First-principles data

| Formula | Space group | Functional | Volume per atom [Å³ per atom] |
|---|---|---|---|
| triclinic C6H5BrN2 | P-1, #2 | r2SCAN+D3(BJ) | 12 |